First-principles data

Sc silicate Sc-O scission by H₂O₂(aq) (cluster model Sc(OH)₂(H₂O)-OSi(OH)₃, no O-O scission), 3 additional explicit water molecules, 1 M etchant, pathway in which the metal first binds the incoming group by ωB97M-V/C-PCM//B3LYP-D4 (remark: this method missed its lab check; includes the metal's uptake of water; the metal may hold too few waters; forms with a further bridge, which can be much lower, were left out) -> G(INT3) − G(separated reactants) at 25 °C with the bond intact and a new non-water group bound to the metal -31.1 kJ/mol, relative Gibbs energy of TS4 (Sc-O bond breaking, 25 °C, separated reactants set to zero) -22.3 kJ/mol, product-complex free energy at 25 °C, referenced to the free reactants -43.5 kJ/mol
In silicate In-O scission by H₂O₂(aq) (cluster model In(OH)₂(H₂O)-OSi(OH)₃, no O-O scission), 3 additional explicit water molecules, 1 M etchant, pathway in which the metal first binds the incoming group by ωB97M-V/C-PCM//B3LYP-D4 (remark: this method missed its lab check; includes the metal's uptake of water; the metal may hold too few waters; forms with a further bridge, which can be much lower, were left out) -> G(INT3) − G(separated reactants) at 25 °C with the bond intact and a new non-water group bound to the metal -19.7 kJ/mol, product-complex free energy at 25 °C, referenced to the free reactants -22.7 kJ/mol
Si–N bond cleavage by aqueous HF₂⁻ in the silicon nitride cluster model SiF₃-N(SiH₃)₂, 2 extra explicit H2O, [etchant] = 1 M, associative pathway by LC-ωPBE-D3(BJ)/SMD//B3LYP-D4 (remark: this method missed its lab check) -> Gibbs free energy of the third intermediate (adduct) relative to the separated reactants at 25 °C -61.5 kJ/mol, relative Gibbs energy of TS4 (Si-N bond breaking, 25 °C, separated reactants set to zero) -44.8 kJ/mol, product-complex free energy at 25 °C, referenced to the free reactants -66.0 kJ/mol
aqueous-phase rupture of the Si–O linkage by the HF/H₃O⁺ pair in hafnium silicate modeled as the cluster SiF₃-OHf(OH)₃, with 3 extra water molecules treated explicitly, 1 mol L⁻¹ preassembled etchant, via an associative pathway by r2SCAN-D4/SMD//B3LYP-D4 (remark: this method missed its lab check; includes the metal's uptake of water; the metal may hold too few waters; forms with a further bridge, which can be much lower, were left out) -> Gibbs free energy of the third intermediate (adduct) relative to the separated reactants at 25 °C -71.4 kJ/mol, TS4 free energy referenced to the infinitely separated reactants (Si–O bond rupture and H transfer, 25 °C) -41.8 kJ/mol, product-complex free energy at 25 °C, referenced to the free reactants -62.1 kJ/mol
Si–N bond cleavage by aqueous HF₂⁻ in the silicon nitride cluster model Si(NHSiH₃)₂(NH₂)-NHSiH₃, 3 extra explicit H2O, [etchant] = 1 M, associative pathway by PBE0-D3(BJ)/SMD//B3LYP-D4 (remark: this method missed its lab check) -> Gibbs free energy of the third intermediate (adduct) relative to the separated reactants at 25 °C 45.6 kJ/mol, ΔG of adduct intermediate IM4 with respect to the separate reactants at 25 °C 15.8 kJ/mol
Si–Si bond cleavage in the silicon cluster model SiHF₂-SiH₃ by HF₂⁻ in the presence of NH₄⁺ in aqueous solution, with 3 extra water molecules treated explicitly, 1 mol L⁻¹ preassembled etchant, via an associative pathway by PBE0-D3(BJ)/SMD//B3LYP-D4 (remark: this method missed its lab check) -> Gibbs free energy change ΔG from the free reactants to the 3rd intermediate (bond broken, central atom bearing a new group) at 25 °C 40.5 kJ/mol, product-complex free energy at 25 °C, referenced to the free reactants -115.5 kJ/mol
reaction of H₃PO₄ with YCl₂(H₂O)–OY(OH)₂(H₂O) (model compound for Y₂O₃) that cleaves the Y–O linkage in aqueous solution, 3 additional explicit water molecules, 1 M etchant, pathway in which the metal first binds the incoming group by r2SCAN-D4/SMD//B3LYP-D4 (remark: this method missed its lab check; includes the metal's uptake of water; the metal may hold too few waters; forms with a further bridge, which can be much lower, were left out) -> G(INT3) − G(separated reactants) at 25 °C with the bond intact and a new non-water group bound to the metal -147.6 kJ/mol, relative Gibbs energy of TS4 (Y-O bond breaking, 25 °C, separated reactants set to zero) -140.2 kJ/mol
the aqueous cleavage of the Zr-O bond of Zr(OH)3-OSi(OH)3 (a cluster model of a silicate of Zr) by H2O2 (keeping its O-O bond), 3 further explicit waters, etchant at 1 mol/L, a path on which the metal first binds the new group by ωB97M-V/C-PCM//B3LYP-D4 (remark: this method missed its lab check; includes the metal's uptake of water; the metal may hold too few waters; forms with a further bridge, which can be much lower, were left out) -> G(INT3) − G(separated reactants) at 25 °C with the bond intact and a new non-water group bound to the metal -77.6 kJ/mol, Gibbs free energy of the fourth transition state (2 H transfers) relative to the separated reactants at 25 °C -29.1 kJ/mol, relative Gibbs energy of intermediate 4 with respect to the separated reactants, with the bond intact and a new group other than water on the metal, at 25 °C -34.8 kJ/mol, free-energy difference at 25 °C (fifth transition state, with Zr–O cleavage, minus separated reactants) -12.2 kJ/mol, product-complex free energy at 25 °C, referenced to the free reactants -35.2 kJ/mol